DFT results

vdW-DF-cx run on HfTiPd [Pnma] finished: density of states within about 0.4 eV of the Fermi level = 1.194 states/eV per atom
optB88-vdW run on Hf2MoPtSi2 [Pmn2_1], Zr-for-Hf substitution (9-fold site), substitution level 1/8 finished: density of states within about 0.4 eV of the Fermi level = 0.554 states/eV per atom
r2SCAN-L run on MgHfTi2C [P4/mmm], neutral Hf vacancy, 30-atom cell finished: density of states within about 0.4 eV of the Fermi level = 0.714 states/eV per atom
GGA-PBEsol run on Fe2Pt2PdNi3 [C2/m] finished: density of states within about 0.4 eV of the Fermi level = 0.950 states/eV per atom, spin polarisation near the Fermi level = -55.48 %, largest spin moment on one atom = 3.104 μB
HSE run on LiIrSn4 [Fmmm], Cu substituting for Li, 1 in 4 finished: density of states within about 0.4 eV of the Fermi level = 0.180 states/eV per atom
HSE run on Sn4Si4C5Ge3 [P1], neutral Si on the C site (site 3 of 5), 32-atom supercell finished: density of states within about 0.4 eV of the Fermi level = 0.073 states/eV per atom
DFT-LDA run on Cu3AsSe4 [Pmn2_1], neutral Cu-site vacancy (site 1 of 2), 32-atom supercell finished: density of states within about 0.4 eV of the Fermi level = 0.381 states/eV per atom
r²SCAN run on Mo3VSe4Te4 [P1] finished: density of states within about 0.4 eV of the Fermi level = 0.379 states/eV per atom, spin polarisation near the Fermi level = -10.23 %, largest spin moment on one atom = 0.923 μB